Computed values

formula	space group	theory	theoretical band gap Eg [eV]
RhCa₄O₆	R3̄c, No. 167	hybrid DFT (HSE06)	1.46
RuFeRbCl₆	C2, No. 5	hybrid DFT (HSE06)	1.00
Cs2AgSbI6	Fm-3m	hybrid DFT (HSE06)	0.85
HfScSr₂O₆	C2/m, No. 12	hybrid DFT (HSE06)	0.00
Li₄YbB₂O₆	Pnnm, No. 58	DFT (r2SCAN)	0.00
CuFeBr2Cl2	P1	hybrid DFT (HSE06)	2.09
Y₃CSb	P4/mbm, No. 127	DFT (r2SCAN)	0.00
C₆H₁₂O₁₂·2H₂O	P1̄, No. 2	hybrid DFT (HSE06)	6.85
Cu3Au-type InSc₃	-	DFT (r2SCAN)	0.00
cubic perovskite KMnF3	Pm-3m	hybrid DFT (HSE06)	5.10
Ba3HfTi2O9	P-3m1	hybrid DFT (HSE06)	3.67
Ag₅AsO₄Se	P4/nmm, No. 129	DFT (r2SCAN)	0.38